RPA@r2SCAN predicts that LaInS2 [R3m] has a formation energy from the elements of -1.61 eV atom⁻¹.

r2SCAN gives Sc2SbS [R-3m] a formation energy from the elements of -1.58 eV atom⁻¹.

r2SCAN gives NbCr3C4 [Pm-3m] a formation energy from the elements of -0.08 eV atom⁻¹.

PBEsol gives Fr2Rb4I5Br [C2/m] a formation energy from the elements of -1.67 eV atom⁻¹.

MACE-MPA-0 (machine-learned potential) gives CoNiAl5 [Cm] a formation energy from the elements of -0.23 eV atom⁻¹.

vdW-DF-cx gives CaZrCo2 [P4/mmm] (remark: doubtful: it includes the strain energy of another functional's geometry) a formation energy from the elements of -0.04 eV atom⁻¹.

HSE06 predicts that Pd9Al2Sn [P-3m1] has a formation energy from the elements of -0.72 eV atom⁻¹.

AM05 gives Ni2Si [Pmmn] a formation energy from the elements of -0.61 eV atom⁻¹. Experiment gives Ni2Si (anti-PbCl2 type, low-temperature form, Pnma) a formation enthalpy of -132 kJ/mol (298 K).

rVV10 predicts that WReSSe3 [Pmn21] has a formation energy from the elements of -0.36 eV atom⁻¹.

PET-OMat-S (machine-learned potential) predicts that ordered AlP0.8As0.2 [I-4] has a formation energy from the elements of -0.60 eV atom⁻¹.

HSE06 predicts that Ta3WCo2 [Fmm2] has a formation energy from the elements of 0.02 eV atom⁻¹.

PET-OMat-S (machine-learned potential) gives Mg2YPt2 [I4/mmm] a formation energy from the elements of -0.87 eV atom⁻¹.